| crystal | symmetry | theory | remark | result | measured |
|---|---|---|---|---|---|
| BaSrY2S5 | Pbam | r²SCAN | - | enthalpy of formation -2.43 eV atom⁻¹ | - |
| Zn3NiS5 | P-6m2 | r2SCAN+rVV10 | - | mean atomic volume 18.2 Å³ per atom | - |
| Bi4TeS5 | R3m | r2SCAN+rVV10 | - | calculated density 6.79 g/cm3; decomposition energy ΔE_d (compound minus competing phases) 32 meV/atom; E_coh 3.20 eV atom⁻¹ | - |
| W3Co2Al | P4/mmm | r²SCAN | - | calculated density 13.81 g/cm3; decomposition energy ΔE_d (compound minus competing phases) 100 meV/atom; E_coh 6.24 eV atom⁻¹; D(E_F) 0.44 per eV per atom | - |
| YbGeN2 | I-42d | r2SCAN+rVV10 | - | bulk elastic modulus 128 GPa | - |
| NaMoRe2O6 | P-1 | r²SCAN | - | decomposition energy ΔE_d (compound minus competing phases) 49 meV/atom | - |
| CoPd4Ga3 | Pbam | r²SCAN | - | shear elastic modulus 51 GPa; E 138 GPa | - |
| Mn3Ti8N12 | C2/m | GGA-PBEsol | - | calculated density 5.52 g/cm3; decomposition energy ΔE_d (compound minus competing phases) 48 meV/atom; D(E_F) 0.35 per eV per atom | - |
| Hf3NbH8 | Pm-3m | r²SCAN | - | calculated density 10.41 g/cm3; decomposition energy ΔE_d (compound minus competing phases) 16 meV/atom; E_coh 4.14 eV atom⁻¹; D(E_F) 0.40 per eV per atom | - |
| AlB2-type NbB2 | P6/mmm | r²SCAN | - | calculated density 6.87 g/cm3; decomposition energy ΔE_d (compound minus competing phases) 2 meV/atom; E_coh 7.03 eV atom⁻¹; D(E_F) 0.33 per eV per atom | density 6.98 g/cm³ (hexagonal), cohesive energy 480.3 kcal/mol, or 6.943 eV per atom (derived from formation enthalpy at 298 K) |
| PbMgO3 | R3c | r²SCAN | - | mean atomic volume 12.1 Å³ per atom | - |
| RuO2 (ruthenia) | I41/amd | r²SCAN | - | maximum local moment m_max 0.78 Bohr magnetons; μ_0M_s 0.00 T; magnitude of the spin polarization at the Fermi level 0.00 %; lowest energy among non-FM spin configurations, referenced to FM -43.4 meV per magnetic atom | - |
| Sr8YV3O16 | P4/m | r2SCAN+U | - | magnetic moment 0.00 μ_B/atom | - |
| ScMoF6 | Fm-3m | HSE06 | - | calculated smallest direct gap 4.08 eV | - |
| Bi2InO2S2Cl | I4mm | HSE06 | - | calculated smallest direct gap 2.30 eV | - |
| ScFeGa3 | Pm-3m | r²SCAN | the magnetic order is undecided | maximum local moment m_max 2.37 Bohr magnetons; μ_0M_s 0.09 T; magnitude of the spin polarization at the Fermi level 2 %; lowest energy among non-FM spin configurations, referenced to FM -167 meV per magnetic atom | - |
| ZrFeRu2B2 | P-6m2 | r²SCAN | - | mean atomic volume 12.9 Å³ per atom | - |
| LaV3O6 | P21/c | HSE06 | - | calculated density 5.61 g/cm3 | - |
| NaCaAs | P4/nmm | HSE06 | - | calculated smallest direct gap 1.55 eV | - |
| Mn3SiO8 | C2/m | HSE06 | - | enthalpy of formation -1.90 eV atom⁻¹ | - |
| ReN (rhenium mononitride) | P63/mmc | r²SCAN | - | shear elastic modulus 207 GPa; E 529 GPa | - |
| NiAs-type CoSe | P63/mmc | r2SCAN+rVV10 | - | magnitude of the spin polarization at the Fermi level 8 %; lowest energy among non-FM spin configurations, referenced to FM 9.1 meV per magnetic atom | - |
| VWSi2 | Pm | GGA-PBEsol | - | enthalpy of formation -0.45 eV atom⁻¹ | - |
| IrSb2O5 | Cc | r2SCAN+rVV10 | - | magnetic moment 0.00 μ_B/atom | - |